First-principles data

- orthorhombic VNbO4 [Cmmm], 10 GPa: DFT (PBEsol) density of states N(E) averaged over approximately EF ± 0.2 eV 0.541 states/eV per atom, degree of spin polarisation around EF 80.69 %
- cubic MnFeNi6 [Fm-3m]: AM05 density of states N(E) averaged over approximately EF ± 0.2 eV 0.822 states/eV per atom, degree of spin polarisation around EF -26.94 %, largest atomic spin magnetic moment 3.138 μ_B